DFT results

When RhNi3Ag2 (space group Amm2) is calculated with HSE, the magnetic moment is 0.5 μB per atom.